Relaxed structures from a DFT study of the aqueous oxidation of the Si-Si bond of SiH2F-SiH3 (a cluster model of silicon) by H2O2 with HCl; 3 further explicit waters, its parts already together, one-step oxidation

They can include metastable forms and fragments. Learned potentials proposed many of the starting structures.

The reactants' complex (1 Cl, 1 F, 14 H, 5 O and 2 Si atoms, singlet), relaxed in B3LYP-D4 in a continuum of water:
23
pbc="F F F"
F -2.075 0.503 2.995
Si -1.02 1.14 1.877
Si -2.266 1.283 -0.104
O 1.044 0.838 -2.823
O 0.488 -0.477 -2.698
Cl 0.958 2.268 -0.109
O -0.671 -2.625 0.795
O 1.352 -1.794 -0.574
O 2.711 -0.119 0.749
H 0.084 0.162 1.887
H -0.641 2.435 2.482
H -3.664 0.834 0.161
H -2.329 2.676 -0.612
H -1.714 0.399 -1.16
H 0.989 1.22 -1.9
H -0.478 -0.329 -2.705
H 3.609 -0.029 0.39
H -0.607 -2.379 1.732
H -1.504 -2.227 0.491
H 1.005 -1.285 -1.37
H 0.547 -2.092 -0.016
H 1.931 -1.133 -0.014
H 2.25 0.73 0.525

The products' complex (1 Cl, 1 F, 14 H, 5 O and 2 Si atoms, singlet), relaxed in B3LYP-D4 in a continuum of water:
23
pbc="F F F"
F 3.372 -0.606 1.709
Si 1.922 0.134 1.569
Si -0.45 -1.819 1.888
O 0.874 -1.075 1.201
O 0.453 2.567 -1.366
Cl -0.813 1.861 1.388
O -2.558 0.48 -0.779
O 1.007 -1.463 -1.635
O -0.558 0.44 -2.382
H 1.669 0.713 2.895
H 2.092 1.052 0.441
H -1.605 -1.678 0.979
H -0.117 -3.254 2.047
H -0.732 -1.215 3.208
H -1.401 0.374 -1.795
H -2.093 0.887 -0.003
H -0.104 1.307 -2.061
H 0.083 2.463 -0.451
H -2.84 -0.397 -0.473
H 0.71 -2.35 -1.896
H 0.986 -1.458 -0.655
H 0.047 3.375 -1.718
H 0.054 -0.337 -2.113

The products' complex (1 Cl, 1 F, 14 H, 5 O and 2 Si atoms, singlet), relaxed in B3LYP-D4 in a continuum of water:
23
pbc="F F F"
F 1.252 0.493 3.412
Si 0.059 0.475 2.295
Si 0.782 2.564 0.105
O 0.733 1.125 0.947
O 0.207 -1.672 -1.755
Cl -2.643 0.228 0.485
O 2.283 -0.819 -0.487
O -1.089 0.492 -2.168
O -1.448 -2.586 -0.021
H -0.991 1.326 2.868
H -0.229 -0.947 2.096
H -0.59 3.077 -0.098
H 1.443 2.284 -1.185
H 1.574 3.545 0.883
H 1.878 -0.137 0.087
H -0.406 -2.115 -1.056
H -1.011 -2.89 0.79
H 1.059 -1.388 -1.264
H 2.674 -1.467 0.12
H -1.702 0.456 -2.919
H -1.662 0.488 -1.357
H -0.286 -0.802 -2.007
H -1.886 -1.73 0.228
